First-principles data

## Ba2PtS3 (space group Immm)
r2SCAN+rVV10 results
electrons per atom (filled shells, Ba 5p): 6.0
band centre from the Fermi level (filled shells, Ba 5p): -12.15 eV
electrons per atom (filled shells, Pt 5d): 8.8
band centre from the Fermi level (filled shells, Pt 5d): -2.64 eV
electrons per atom (filled shells, S 3p): 5.1
band centre from the Fermi level (filled shells, S 3p): -2.27 eV